First-principles data

As measured, ZnO (P63mc) has an ionisation energy of 7.82 eV (photoemission threshold).
Task: estimate the DFT (LDA) result for the (11-20) surface of ZnO (R3m) (9.7 Å film).
Answer: ionisation energy 5.94 eV

Task: estimate the DFT-HSE06 result for a (112̄0)-oriented surface of rhombohedral LaTlSSe (R3m) (10.7 Å film).
Answer: ionisation energy 4.56 eV

Q: What does HLE17 give for a (010)-oriented surface of orthorhombic ordered Cs₀.₅K₀.₅C (Pnma) (11.7 Å film)?
A: The ionisation energy is 4.33 eV.

Task: estimate the r2SCAN+rVV10 result for a (100)-oriented surface of tetragonal YAgSe₂ (P4̄2₁m) (13.2 Å film).
Answer: ionisation energy 6.14 eV

Task: estimate the MS1 result for a (112̄0)-oriented surface of rhombohedral HgPbO₃ (R3̄) (5.8 Å film).
Answer: ionisation energy 7.00 eV

Q: What does HSE12 give for an atomically thin sheet of rhombohedral hafnium disulfide (HfS₂) (R3̄m) (3 layers)?
A: The ionisation energy is 7.19 eV.

Q: What does DFT-HSE06 give for a (001)-oriented surface of orthorhombic ZnVO₃ (Pnma) (10.1 Å film)?
A: The ionisation energy is 6.21 eV.

Q: What does mTASK give for a neutral S vacancy (next to 2 Cu and 2 Zr) in a sheet of Cu2ZrS3 (36-atom cell) (remark: doubtful)?
A: The ionisation energy is 5.17 eV.

Task: estimate the HISS result for the (010) surface of LaCu2F6 (C2/m) (8.1 Å film).
Answer: ionisation energy 6.11 eV

Q: What does DFT (LDA) give for a (0001)-oriented surface of rhombohedral MgNiO₃ (R3̄) (18.0 Å film) (remark: doubtful: the cell may not be fully relaxed)?
A: The ionisation energy is 7.30 eV.

Q: What does DFT (LDA) give for a (110) surface slab of magnesium fluoride (MgF₂) (about 10 Å thick, with Br for the outermost F)?
A: The ionisation energy is 4.98 eV.

Q: What does r2SCAN+SOC give for the (0001) surface of hexagonal K3Bi (P63/mmc) (5.4 Å film)?
A: The ionisation energy is 2.08 eV.

Q: What does TASK give for an atomically thin sheet of monoclinic Al₂Se₅ (C2/m) (2 layers)?
A: The ionisation energy is 5.57 eV.

Q: What does DFT (LDA) give for a (110) film of InMnI3 (about 8 Å thick (on the ordered crystal's own axes), with Br for the outermost I)?
A: The ionisation energy is 5.73 eV.

Q: What does WC give for a (112̄0)-oriented surface of trigonal MgPb₂S₂Se (P3m1) (10.1 Å film)?
A: The ionisation energy is 4.61 eV.

Q: What does DFT-r2SCAN give for a (100)-oriented surface of tetragonal CsCdAs (P4/nmm) (11.5 Å film)?
A: The ionisation energy is 2.98 eV.

Q: What does DFT-HSE06 give for a (110)-oriented surface of orthorhombic GaAlNAs (P222₁) (7.1 Å film)?
A: The ionisation energy is 5.36 eV.

Task: estimate the HISS result for a sheet of HfSn2S2Se4.
Answer: ionisation energy 6.81 eV

Q: What does r2SCAN+rVV10 give for the (100) surface of HgZnTe2 (Pmn21) (4.4 Å film)?
A: The ionisation energy is 5.41 eV.

Task: estimate the DFT-HSE06 result for a (001)-oriented surface of tetragonal ZnSb₂ (P4₃2₁2) (10.5 Å film).
Answer: ionisation energy 4.76 eV

Task: estimate the DFT-HSE06 result for a (100)-oriented surface of monoclinic MgGaAs (C2) (7.4 Å film).
Answer: ionisation energy 4.67 eV

Task: estimate the DFT-r2SCAN result for a (010) film of CaPb2Te3 (about 10 Å thick, with Zn for the outermost Ca).
Answer: ionisation energy 4.71 eV

Q: What does DFT-PBEsol give for the (110) surface of Mg2V2O7 (C2/m) (15.1 Å film)?
A: The ionisation energy is 7.41 eV.

Task: estimate the AM05 result for an atomically thin sheet of HfTiPt₂Se₈ (remark: doubtful).
Answer: ionisation energy 5.29 eV